Simulation summary

DFT (r2SCAN) gives HgMg₃O₄(010) surface (Pmn2₁) a surface energy of 1.03 J/m².
DFT (r2SCAN) predicts that the (110) surface of CsTiS2 (I-4m2) has a surface energy of 0.33 J/m².
DFT (r2SCAN) predicts that Pt₃ZnO₄(010) surface (Cmmm) has a surface energy of 1.43 J/m².
r2SCAN+U predicts that the (100) surface of KFe2OF5 (P4/mmm) (remark: may be polar) has a surface energy of 1.21 J/m².